## a-InGaZnO4 cooled at a rate of 270 × 10¹² K/s, Ga atom (neighbours O at 1.84, 1.86 and 1.87 Å; H at 1.59 Å; nearest metal Zn at 2.93 Å; 1.59 Å from the defect) at an O vacancy holding one H (charge -1; as H on metal; the missing O was bonded to 2 In, 1 Ga and 1 Zn; nearest metals Ga at 1.8 Å, Zn at 1.9 Å, In at 2.3 Å, In at 3.5 Å and In at 3.6 Å)
HSE06 on r2SCAN geometries results
remark: such values missed their lab check; a learned potential made the glass; metals trap two of the electrons, and in HSE06 such forms are almost never as stable as charge +1; includes a lasting rearrangement of the glass
C_Q(⁷¹Ga): 18.7 MHz
EFG asymmetry parameter η: 0.86